Simulation summary

[r2SCAN+rVV10 shifted to the HSE06 gap] Eu2SBr2 [No. 166]: calculated E_onset − E_g = 0.18 eV, optical absorption edge at 10 μm⁻¹ (direct transitions only) = 1.94 eV, absorption coefficient at 589 nm from direct transitions = 34 per μm, theoretical maximum power conversion efficiency of a 0.5 μm thick solar cell from direct absorption = 21.5 %
[r2SCAN] PtS2 [No. 227]: density of states effective mass for electrons = 1.4 mₑ, conduction band effective density of states N_c at 300 K = 4.2e+19 cm⁻³, energy separation to the next conduction band = 0.00 eV, hole eff. mass = 2.2 mₑ, m_h* (DOS) = 14 mₑ, hole effective density of states (Nv) at 300 K = 1.3e+21 cm⁻³